## bulk GaP (F-43m) in which 3.12% of the gallium sites are occupied by silicon (impurity density 7.7×10²⁰ cm⁻³), periodic neutral impurities, r2SCAN lattice of the undoped host, spin-orbit coupling neglected
r²SCAN results
remark: not checked against measurements
ratio of doped to pristine band group velocity at the Fermi level, with supercell folding corrected for: 0.95
spectral weight of the band crossing E_F after unfolding: 82 %
relative Si weight in the band's Fermi-surface states: 5.1 %
projected weight of the undoped band on the atom to be replaced, at the Fermi surface: 1.9 %

## five-coordinate site of α-AlF3(01-12), top Al atom (originally bonded to 5 F) carrying 1 OH (the surface has 1 F fewer), 1.92 nm² surface cell
r2SCAN+rVV10 results
Bader charge of the Al atom: 2.64 e
total ligand charge by Bader partitioning: -0.84 e
outward displacement of the Al atom: 0.00 Å
length of the shortest bond between Al and a surface atom: 1.74 Å
number of remaining Al–surface bonds: 4

## amorphous In-Ga oxide (In:Ga = 1:5), O atom (bonded to 3 Ga at 1.89 to 1.91 Å), defect-free, quenched sample 3
r²SCAN results
remark: such values missed their lab check; a learned potential made the glass
¹⁷O quadrupolar coupling constant C_Q: 5.07 MHz
asymmetry η_Q of the quadrupole coupling tensor: 0.63

## neutral complex [ZnBr2(H2O)2] in water, tetrahedral shape, 2S + 1 = 1
B3LYP-D4/C-PCM with no outer waters results
zinc–bromine bond length: 2.383 Å
length of the Zn–O(aqua) bond: 2.083 Å

## otherwise uncovered (110) surface of InSb, reaction CH3* + H* → CH4(g) (recombinative desorption) at two bonded surface atoms (In-CH3 and Sb-H), 1.80 nm² surface cell
transition-state theory on HSE06-D3(BJ)//r2SCAN+rVV10 results
remark: r2SCAN+rVV10 missed its lab check on barriers
log10 of k in 1/s for the activated step at a temperature of 300 °C: 0.6
log10 of k in 1/s for the activated step at a temperature of 400 °C: 2.4
log10 of k in 1/s for the activated step at a temperature of 500 °C: 3.8

## clean (-111) facet of m-HfO2, band of the Hf-Cl stretch of Cl bonded to Hf (one mode per cell) at the reacting site after the step HfCl3* → HfCl2* + Cl* (earlier: HfCl4 dissociates at its bond to Cl), cell area 1.3 nm²
rev-vdW-DF2 results
remark: such values missed their lab check in r2SCAN+rVV10; the product may have lower forms; less sure, as it couples to atoms that were held
harmonic vibrational frequency: 379 cm⁻¹

## Ag (space group Fm-3m), Cu on Ag's site at the 1/2⟨110⟩ edge dislocation, Burgers vector 1/2⟨110⟩, line along ⟨112⟩, glide plane (111), one defect per 9.9 Å of line
r2SCAN on PBEsol geometries results
remark: this method missed its lab check
binding energy to the dislocation (positive = attractive): 0.15 eV

## the reaction Si2H6* → 2 SiH3* on Si-terminated tetragonal MoSi2(112) precovered with 6.5 Br per nm², 1.24 nm² cell
optB88-vdW//rev-vdW-DF2 results
remark: the same calculation in rev-vdW-DF2 missed its lab check on clean surfaces' barriers; the surface itself rearranges; the layer rearranges into a higher form than its reference, and a lower one may exist; the layer has a lower arrangement that the search missed; DFT didn't follow the whole path
reverse reaction barrier with respect to separately adsorbed products: 1.69 eV

## cubic Y2O3 (space group Ia-3), La migration by the interstitial mechanism, path: the lowest for long-range travel, charge +3
r²SCAN results
remark: not checked against measurements
diffusion barrier: 1.97 eV
activation volume for migration (positive when the barrier increases with pressure): 7.1 Å³
rate of change of the diffusion barrier with equibiaxial tensile strain in the (001) plane, lowest value over orientations: -190 meV/%
maximum ∂E_m/∂ε_biax over orientations, (001) plane, tensile strain positive: 6 meV/%
minimum strain derivative of the migration barrier over orientations, uniaxial stress along [110] (tensile strain positive): -100 meV/%
maximum strain derivative of the migration barrier over orientations, uniaxial stress along [110] (tensile strain positive): 24 meV/%

## bulk AlAs (F-43m) in which 3.12% of the aluminum sites are occupied by zinc (impurity density 6.8×10²⁰ cm⁻³), periodic neutral impurities, r2SCAN lattice of the undoped host, spin-orbit coupling neglected
HSE06 on r2SCAN geometries results
remark: not checked against measurements
ratio of doped to pristine band group velocity at the Fermi level, with supercell folding corrected for: 1.01
spectral weight of the band crossing E_F after unfolding: 86 %
relative Zn weight in the band's Fermi-surface states: 3.4 %
projected weight of the undoped band on the atom to be replaced, at the Fermi surface: 0.5 %

## amorphous In-Ga-O with In:Ga = 1:2, Ga atom (with a share of the trapped electrons; neighbours O at 1.88, 1.99, 2.03 and 2.08 Å; nearest metal In at 2.74 Å; 1.72 Å from the defect) at an O vacancy (charge 0; the missing O was bonded to 1 In and 2 Ga; nearest metals In at 1.6 Å, Ga at 1.7 Å, Ga at 2.4 Å, Ga at 3.2 Å and Ga at 3.7 Å)
r²SCAN results
remark: not checked against measurements; a learned potential made the glass; with the core hole its sign may differ
initial-state Ga 1s core-level binding energy shift relative to the Ga average in the defect-free film: 0.34 eV
ΔE_B(Ga 1s, initial state) with respect to the same site in the defect-free cell: 0.12 eV

## amorphous multicomponent oxide with In, Ga and Zn cations in a mole ratio of 4:2:3, O atom (bonded to 1 In and 2 Ga; 2.84 Å from the defect) at an O vacancy with one H 2.2 Å away (charge -1; as H on metal; the missing O was bonded to 1 In, 1 Ga and 2 Zn; the metals nearest to the vacant site are Zn at 1.4 Å, Ga at 1.5 Å, Zn at 2.0 Å, In at 2.4 Å and Zn at 3.4 Å)
HSE06 on r2SCAN geometries results
remark: such values missed their lab check; a learned potential made the glass; it may ionize in a larger cell; metals trap two of the electrons, and in HSE06 such forms are almost never as stable as charge +1
¹⁷O quadrupolar coupling constant C_Q: 5.50 MHz